We ran rev-vdW-DF2 on the reaction Ni(dmap)2* → Ni(dmap)* + dmap* on Ni/Si-terminated NiSi(111) precovered with 1.3 dmap per nm² (1.54 nm² cell, dmap: 1-dimethylamino-2-propoxide) (remark: an earlier saddle may be higher) and found that its Ni-O distance in the transition state (breaking bond) is 2.76 Å, its magnitude of the transition state's imaginary frequency (rigid slab) is 71 cm-1, its net Bader charge on the adsorbate in the transition state is -1.78 e and its zero-point correction to the forward barrier is 0.01 eV.